DFT results

crystal & symmetry & case & theory & remark & surface energy [J/m²] \\
\hline
HfRhAs & Pnma & (001) slab, 11.3 Å film & r2SCAN meta-GGA & - & 2.13 \\
GaSb & R-3m & (0001) slab, 14.2 Å film & HSE06 hybrid DFT & doubtful: it includes the strain energy of another functional's geometry & 0.80 \\
K2MgCoH6 & P-3m1 & (11-20) slab, 8.6 Å film & SG4 & doubtful: it includes the strain energy of another functional's geometry & 0.26 \\
MgY2Rh3 & P-3m1 & (10-10) slab, 8.1 Å film & HSE06 hybrid DFT & doubtful: it includes the strain energy of another functional's geometry & 1.58 \\
Y8FeGa2 & C2/m & (110) slab, 4.8 Å film & HSEsol & doubtful: it includes the strain energy of another functional's geometry & 0.96 \\
BaIrAs2 & Cmcm & (001) surface, 6.8 Å film & HSE06 hybrid DFT & doubtful: it includes the strain energy of another functional's geometry & 0.75 \\
GdCuO3 & Pnma & (100) surface, 12.5 Å film & MACE-MPA-0 (machine-learned potential) & - & 0.97 \\
inverse Heusler Mn2CoGa & F-43m & (110) slab, 4.0 Å film & N12 & doubtful: it includes the strain energy of another functional's geometry & 2.55 \\
Ni3Sn & Pmmn & (001) slab, 9.0 Å film & MACE-MPA-0 (machine-learned potential) & - & 1.39 \\
InBiS2 & C2/m & (010) slab, 3.7 Å film & DFT-LDA & doubtful: it includes the strain energy of another functional's geometry & 0.46 \\
KLiZnTe2 & C2/m & (100) slab, 12.0 Å film & SCAN+rVV10 & doubtful: it includes the strain energy of another functional's geometry & 0.41 \\
Hf2Zn2Ga & Cmmm & (110) slab, 8.0 Å film & optB88-vdW & doubtful: it includes the strain energy of another functional's geometry & 2.05 \\
Ru4Ni & Immm & (001) surface, 13.1 Å film & DFT-LDA & doubtful: it includes the strain energy of another functional's geometry & 3.22 \\
In3Al2Sb5 & Imm2 & (100) slab, 9.0 Å film & DFT-LDA & doubtful: it includes the strain energy of another functional's geometry & 0.58 \\
WRu2Zn & Fm-3m & (110) slab, 6.4 Å film & vdW-DF3-opt1 & doubtful: it includes the strain energy of another functional's geometry & 2.79 \\
Ni3Cu5In4 & P-3m1 & (10-10) slab, 3.7 Å film & r2SCAN+rVV10 & - & 1.48 \\
EuCuGa3 & I4mm & (100) surface, 4.2 Å film & HSE06 hybrid DFT & not the ground state; doubtful: it includes the strain energy of another functional's geometry & 1.00 \\
K2CdCl4 & C2/m & (100) slab, 22.9 Å film & optB88-vdW & doubtful: it includes the strain energy of another functional's geometry & 0.29 \\
AgSn2Bi & Cmcm & (001) slab, 4.3 Å film & DFT-LDA & doubtful: it includes the strain energy of another functional's geometry & 0.63 \\
CoPt4Ni4 & I4/mmm & (100) slab, 4.0 Å film & MACE-MPA-0 (machine-learned potential) & - & 2.09 \\
Ta2V2CN3 & P3m1 & (11-20) slab, 4.7 Å film & HSE06 hybrid DFT & doubtful: it includes the strain energy of another functional's geometry & 1.25 \\
HfNbSn & I4/mmm & (001) slab, 7.6 Å film & r2SCAN meta-GGA & - & 1.15 \\
ZrNiGe & P63mc & (11-20) slab, 8.1 Å film & DFT-LDA & doubtful: it includes the strain energy of another functional's geometry & 2.51 \\
Ti6Sn2O & Fm-3m & (111) slab, 19.1 Å film & HSE06 hybrid DFT & doubtful: it includes the strain energy of another functional's geometry & 1.64 \\